{"compound": "oxygen vacancy with an added hydrogen atom near the interface of monoclinic HfO2(001) deposited on amorphous SiO2", "system": "0.7 Å inside the m-HfO2 layer, measured from interface 1", "method": "TASK", "remark": "one site in one model; the passivant doesn't stay bonded at the defect; includes a wider rearrangement of the stack; its depth differs with its charge; the same calculation in HSE06 missed its lab check", "+3/+1 transition energy with respect to the valence-band top of monoclinic HfO2 [eV]": 2.75}